First-principles data

According to r²SCAN+rVV10, NaCrBr3 (R3c) has a formation energy of -1.26 eV per atom.

At the DFT-r2SCAN level, Mg2BeN2 (P2_1/c) shows a formation energy of -0.90 eV per atom.

At the r²SCAN+rVV10 level, BaBi2Te4 (I-42d) shows a density of 7.05 g/cm³, an energy above competing phases of 105 meV/atom and a cohesive energy of 3.17 eV/atom.

At the DFT-PBE level, LiBe2AlS4 (Pmn2_1) shows a volume of 17.0 Å³ per atom.